harmonic transition-state theory on RPBE//rev-vdW-DF2 predicts that the surface reaction Mo(C6H6)2_ads → Mo(C6H6)_ads + C6H6_ads on Mo(110) with a H precoverage of 11.4 × 10¹⁴ atoms/cm² (in-plane cell area 1.75 nm²) (remark: any barrier to entering the layer is left out; DFT didn't follow the whole path; may be too fast, as any rise to the separated fragments isn't counted) has a decadic logarithm of the reactive sticking coefficient at 300 °C in the absence of blocking by the layer of -17.1.